According to DFT (r2SCAN), HfTa in Cmmm has a near-Fermi-level density of states (DOS, window half-width ≈ 0.2 eV) of 1.506 states/eV per atom and a Fermi-surface average of vF of 4.360 10⁵ m/s.

According to DFT-LDA, Ga1 Ge2 In1 Te5 in P3m1 has a near-Fermi-level density of states (DOS, window half-width ≈ 0.2 eV) of 0.336 states/eV per atom.

According to DFT (PBEsol), Al1 Ga1 N1 P1 in Pmm2 (remark: doubtful) has a near-Fermi-level density of states (DOS, window half-width ≈ 0.2 eV) of 0.047 states/eV per atom.

According to DFT (PBEsol), Cu3 Ni2 in C2/m (remark: doubtful) has a near-Fermi-level density of states (DOS, window half-width ≈ 0.2 eV) of 0.753 states/eV per atom.